MACE-MPA-0 (machine-learned potential) gives Au2CsP (Cmcm) (remark: without LO-TO splitting) a top optical phonon of 358 cm-1.